Calculated properties

Task: estimate the PET-OMat-S (machine-learned potential) result for monoclinic CsRbBr$_8$ [Pc] (remark: without LO-TO splitting).
Answer: highest-frequency Γ mode without LO–TO splitting 224 cm⁻¹